Within HSE06+D3(BJ), VSnPtS6 in Cm is found to have a largest local spin magnetic moment μ_spin of 1.132 Bohr magnetons.

Within r²SCAN, Nb2WVSe8 in Cmmm (remark: doubtful) is found to have a largest local spin magnetic moment μ_spin of 1.977 Bohr magnetons.